Computed values

LiSbSe2 (0 1 0) (space group #11), 14.4 Å film by revPBE+D3(BJ) (remark: doubtful: it includes the strain energy of another functional's geometry) => surface energy 0.40 J/m²
beta-Co (1 1 1), 6.0 Å film by MEAM (force field) => surface energy 1.92 J/m²; vs experiment: Co (Fm-3m): mean surface energy 1.95 J/m² (solid at melting point)
GeNiSi (space group F-43m), (110) surface, 3.9 Å film by PET-OMat-S (machine-learned potential) => surface energy 0.96 J/m²
1T-LiTiS2 (10-10) (space group #164), 8.8 Å film by DFT (PBE) (remark: doubtful: it includes the strain energy of another functional's geometry) => surface energy 0.53 J/m²
TiGeSi (0 1 0) (space group #43), 6.5 Å film by DFT (PBEsol) => surface energy 1.96 J/m²
LaHg2 (space group P6/mmm), (11-20) surface, 7.5 Å film by PET-MAD-S 1.6 (machine-learned potential) => surface energy 0.79 J/m²
CoCuAl2 (1 1 0) (space group #123), 8.1 Å film by DFT (PBEsol) => surface energy 1.78 J/m²
tetragonal SnP (1 0 0), 11.5 Å film by RPBE => surface energy 0.36 J/m²